DFT results

solid Er(bipy)(C8H4F3O3)3 (C8H4F3O3 has SMILES O=C(C=C([O-])C(F)(F)F)c1ccco1) (P21/c molecular crystal, primitive cell of 4 formula units, disorder represented by an ordered model) was studied in rev-vdW-DF2, where its mean r(Er–O) equals 2.303 angstrom, its mean r(Er–N) equals 2.508 angstrom, its minimum intermolecular O–H distance equals 2.30 angstrom, its minimum intermolecular C–H distance equals 2.58 angstrom, its minimum intermolecular O–C distance equals 2.94 angstrom and its minimum intermolecular Er–C distance equals 4.26 angstrom.